Computed values

PBEsol predicts that the band of the rock of CH3 bonded to C (mixed with the C-C stretch of CH3 bonded to C; the 2nd highest in wavenumber of 3 such; one mode per cell) at the reacting site after the step O-H* + SiMe3(OEt) → O-SiMe2(OEt)* + CH4 on α-cristobalite SiO2(101) with 4.9 single silanols per nm² (1.6 nm² cell) (remark: not checked against measurements; the product may have lower forms) has an integrated IR absorption intensity per cell, polarised along the surface normal of 0.3 km/mol.